The (110) surface of V₈Co (space group No. 139) (6.2 Å thick layer) was studied in PBEsol, where its electron work function equals 4.9 eV.